According to r2SCAN, AuMg3 [Pm-3n, no. 223] has a density of 5.86 g/cm³, a cohesive energy of 2.44 eV/atom and a states at Fermi level of 0.44 per eV per atom.